Calculated properties

According to r2SCAN molecular dynamics, the recoil ejection of F from the surface of initially bare Al(111), then modified (added F: 1.2 per nm²) (kick along the outward normal to the F atom, which has 1 F-Al bond to the surface and is outermost, 0.83 nm² cell at 0 K) (remark: not checked against measurements; the fragment may still share charge with the slab where its flight was stopped) has an estimated final outward KE of ejected F following a recoil of 6.61 eV of 0.45 eV.
At the r2SCAN molecular dynamics level, the recoil ejection of F from the surface of reconstructed amorphous SiO2 surface with free OH, with 0.7 HF/nm² added (outermost F atom with 1 F-Si bond to the surface, recoil along the outward surface normal, 1.45 nm² cell, 0 K) (remark: not checked against measurements; a learned potential made the glass) shows an estimated final outward KE of ejected F following a recoil of 8.694 eV of 0.56 eV and an estimated final outward KE of ejected F following a recoil of 10.2 eV of 2.49 eV.